DFT results

1. wurtzite AlN (P63mc), vacancy of N next to interstitial H, charge +2, C3v symmetry: HSE06 at r2SCAN's lattice (remark: the H fills the vacancy) average distance between the defect H atom and 3 neighboring Al atoms 2.023 Å